DFT results

Compound; Case; Theory; Remark; Q_Bader of N (ground state) [e]; Bader charge of N with the core hole (hole charge included) [e]
a-Si3N4 surface at coverages of 4.3 nm⁻² for NH2 and 4.3 nm⁻² for NH; "surface N atom (bonded to H and Si, and to C of the adsorbate; 0.5 Å below the adsorbate-free surface's top heavy atom) beside reacted 3-hexyne (inserted into a surface Si-N bond), surface concentration Γ = 0.86 nm⁻²"; r2SCAN on r2SCAN+rVV10 geometries; "one small patch, and a learned potential made the glass; the surface is metastable, as it has a lower form; other products may be lower"; -1.65; -1.41